DFT results

Fe2RuZr3(101) surface (space group P4/mmm), thickness t = 6.0 Å by HISS → calculated bandgap 0.00 eV
VRbP2S7 (space group C2), point defect Br(S) (site 2 of 4), site fraction 1/28 by GGA-PBEsol → total magnetic moment per cell 9 Bohr magnetons, largest single-site spin moment (m_max) 1.885 Bohr magnetons
LaAg2Zn (space group R-3m), neutral Ag-on-Zn antisite, 32-atom cell by r2SCAN+D3(BJ) → average DOS within approximately ±0.4 eV of the Fermi level 0.626 states/eV per atom
Pd7Fe (space group Fm-3m) by PBEsol+DMFT → max. long-lived d moment (PM state) 3.172 Bohr magnetons, maximum equal-time d-shell moment 3.259 Bohr magnetons
CuAg2Co (space group P3m1), point defect Cd(Cu) (next to 3 Ag, 3 Co and 6 Cu), 16.7% Cd-doped by GGA-PBEsol → average DOS within approximately ±0.4 eV of the Fermi level 0.604 states/eV per atom, spin polarization ratio near the Fermi energy -49.99 %, total magnetic moment per cell 9.854 Bohr magnetons, largest single-site spin moment (m_max) 1.776 Bohr magnetons
Cu3Ag7 (space group P4/mmm) by PET-MAD-S 1.6 (machine-learned potential) → bulk elastic modulus 95 GPa
CrLiRb2Br6(10-10) surface (space group P-3m1), thickness t = 6.3 Å by LDA → largest single-site spin moment (m_max) 2.892 Bohr magnetons
HfCo2Ga5 (space group I4/mmm) by MACE-MPA-0 (machine-learned potential) → volume per atom 14.7 Å^3/atom